According to PBE0-D3(BJ)/SMD//B3LYP-D4 with no outer waters and a literature proton hydration energy, the aqueous half-reaction [MoO2F2(OH)]⁻ + H2O + e⁻ ⇌ [MoOF2(OH)3]²⁻ (remark: the same calculation in ωB97M-V/SMD missed its lab check; the method's mean absolute error on like measurements is 0.38 V) has an E°_red (vs. SHE) of -0.85 V. According to r²SCAN-D4/SMD//B3LYP-D4 with 12 explicit outer waters, the aqueous half-reaction [Ni(OH)(H2O)5]²⁺ + e⁻ ⇌ [Ni(OH)(H2O)5]⁺ (remark: the method's mean absolute error on like measurements is 0.30 V; a ligand is largely a radical, so the oxidation state is only formal) has an E°_red (vs. SHE) of 1.93 V. According to PBE0-D3(BJ)/SMD//B3LYP-D4 with no outer waters and a literature proton hydration energy, the aqueous half-reaction [MoOCl2(OH)2(H2O)]⁻ + e⁻ ⇌ [MoCl2(OH)4]²⁻ (remark: the same calculation in ωB97M-V/SMD missed its lab check; the method's mean absolute error on like measurements is 0.38 V) has an E°_red (vs. SHE) of -0.94 V. At the LC-ωPBE-D3(BJ)/SMD//B3LYP-D4 with no outer waters and a literature proton hydration energy level, the aqueous half-reaction [MoO2Cl(OH)(H2O)2] + e⁻ ⇌ [MoOCl(OH)3(H2O)]⁻ (remark: the same calculation in ωB97M-V/SMD missed its lab check; the method's mean absolute error on like measurements is 0.44 V) shows an E°_red (vs. SHE) of 0.24 V. According to LC-ωPBE-D3(BJ)/SMD//B3LYP-D4 with no outer waters and a literature proton hydration energy, the aqueous half-reaction [Fe(OH)2(H2O)4]⁺ + e⁻ ⇌ [Fe(OH)2(H2O)3] + H2O (remark: the same calculation in ωB97M-V/SMD missed its lab check; the method's mean absolute error on like measurements is 0.44 V) has an E°_red (vs. SHE) of 0.49 V. At the ωB97M-V/C-PCM//B3LYP-D4 with no outer waters and a literature proton hydration energy level, the aqueous half-reaction [CoF2(H2O)4]⁺ + e⁻ ⇌ [CoF2(H2O)4] (remark: the same calculation in ωB97M-V/SMD missed its lab check) shows an E°_red (vs. SHE) of 2.05 V. At the r²SCAN-D4/SMD//B3LYP-D4 with no outer waters and a literature proton hydration energy level, the aqueous half-reaction [Ru(HO2)2(H2O)4]²⁺ + e⁻ ⇌ [Ru(HO2)2(H2O)4]⁺ (ligand, in any protonation state: peroxide) (remark: the same calculation in ωB97M-V/SMD missed its lab check; the method's mean absolute error on like measurements is 0.26 V) shows an E°_red (vs. SHE) of 0.73 V. At the r²SCAN-D4/SMD//B3LYP-D4 with no outer waters and a literature proton hydration energy level, the aqueous half-reaction [MnO3(OH)] + e⁻ ⇌ [MnO3(OH)]⁻ (remark: the same calculation in ωB97M-V/SMD missed its lab check; the method's mean absolute error on like measurements is 0.26 V) shows an E°_red (vs. SHE) of 1.34 V.